{"formula": "(1 3 2)-oriented CCePRu2 surface", "sg": "Cmcm", "xc": "r²SCAN+rVV10", "surface energy γ [J m⁻²]": 2.1}
{"formula": "(1 0 0)-oriented LaO4Sb surface", "sg": "P21/c", "xc": "DFT (r2SCAN)", "VBM depth below vacuum [eV]": 6.0}
{"formula": "Ni3Y", "sg": "R-3m", "xc": "DFT (r2SCAN)", "average energy of a set of vacancies [eV]": 1.06}
{"formula": "KTaB2O6", "sg": "Pmn21", "xc": "HSE06+D3", "calculated energy band gap [eV]": 5.4}
{"formula": "Ba3Ta2O8", "sg": "R-3m", "xc": "hybrid DFT (HSE06)", "calculated minimum direct band gap [eV]": 6.11, "calculated E_gap with SO coupling [eV]": 6.06}
{"formula": "(0 6 1)-oriented ZrSi2-type Ge2Lu surface", "xc": "DFT (r2SCAN)", "surface energy γ [J m⁻²]": 1.0}
{"formula": "Cu2S2SiTe2Zn", "sg": "C2", "case": "Rh at the Si position", "xc": "r²SCAN, against HSE06's band edges", "donor ionisation energy (EC − ED) [eV]": 1.17, "EA − EV [eV]": 0.99, "energy separation between the deepest defect level and the nearest band edge [eV]": 0.79, "defect emission peak energy [eV]": 0.86, "classical capture barrier height in the configuration coordinate diagram [eV]": 1.39}
{"formula": "Cd3SeS2", "sg": "Fdd2", "case": "neutral Cd vacancy, Cd-rich", "xc": "r²SCAN+rVV10", "E_f [eV]": 3.9}
{"formula": "HoI6Na3", "sg": "C2", "xc": "r²SCAN+rVV10", "G-modulus [GPa]": 8, "E-modulus [GPa]": 20}
{"formula": "Co3U", "sg": "R-3m", "xc": "DFT (r2SCAN)", "V/N [Å3/atom]": 14}
{"formula": "PdAu6", "sg": "R-3m", "case": "(10-11) surface", "xc": "DFT (PBEsol)", "surface energy γ [J m⁻²]": 1.3}
{"formula": "YFe", "sg": "R-3m", "case": "compare: elements", "xc": "BEEF-vdW", "BEEF-vdW formation energy [eV atom⁻¹]": 0.007, "standard deviation σ_BEEF of the formation energy E_f [eV atom⁻¹]": 0.124}
{"formula": "B2Fe3U", "sg": "P6/mmm", "xc": "DFT (r2SCAN)", "K0 [GPa]": 194}
{"formula": "AsB2P", "sg": "I-42d", "xc": "DFT (r2SCAN)", "calculated density [g/cc]": 4.19, "signed distance to the hull of all other phases (positive above) [meV/atom]": 17, "cohesive energy per atom [eV atom⁻¹]": 4.95}
{"formula": "AlCoNi6", "sg": "Fm-3m", "xc": "DFT (r2SCAN)", "G-modulus [GPa]": 100, "E-modulus [GPa]": 259}
{"formula": "(30-31)-oriented SiZr2 surface", "sg": "P-62m", "xc": "DFT (r2SCAN)", "electron work function [eV]": 3.5}
{"formula": "Sn5Te7", "sg": "C2/m", "xc": "r²SCAN+rVV10", "remark": "with most of the surface rearranged", "elongation of the equilibrium crystal habit": 1.28, "ECS flatness": 1.237, "proportion of the equilibrium particle surface occupied by the dominant facet type [%]": 25, "average surface energy of the equilibrium crystal shape [J m⁻²]": 0.32, "formation energy ΔEf for a 5 nm crystallite [eV atom⁻¹]": -0.117, "sphericity (Wulff construction)": 0.92}
{"formula": "B4 MgSe", "xc": "DFT (r2SCAN)", "r2SCAN high-frequency relative permittivity": 4.24, "lab value": "MgSe (rock-salt, Fm-3m): electronic permittivity = 5.95"}
{"formula": "Suzuki-type Cl8Li6Mg", "xc": "hybrid DFT (HSE06)", "calculated energy band gap [eV]": 7.6}
{"formula": "(11-20)-oriented CuSScTe surface", "sg": "P3m1", "xc": "HSE06, with the vacuum from r²SCAN+rVV10", "HSE06 ionization potential of the most stable surface [eV]": 4.69, "electron affinity χ calculated with HSE06 [eV]": 3.53}
{"formula": "(1 1 0)-oriented Mn2O4Ti surface", "sg": "P4322", "xc": "r²SCAN+U", "VBM depth below vacuum [eV]": 4.5}
{"formula": "Y3BiO6", "sg": "R-3", "case": "(0001) surface", "xc": "DFT (r2SCAN)", "VBM depth below vacuum [eV]": 4.0}
{"formula": "Ba2O6SrTe", "sg": "C2/m", "xc": "DFT (r2SCAN)", "formation energy from the elements [eV atom⁻¹]": -2.6}
{"formula": "Ca3GeO", "sg": "Pnma", "xc": "hybrid DFT (HSE06)", "formation energy from the elements [eV atom⁻¹]": -1.6}